First-principles data

GGA-PBEsol gives Ca4GeP (P4/mmm) a formation energy of -0.79 eV per atom.

rMS-RPBEl gives ZnNi2In (P4/mmm) a formation energy of -0.13 eV per atom.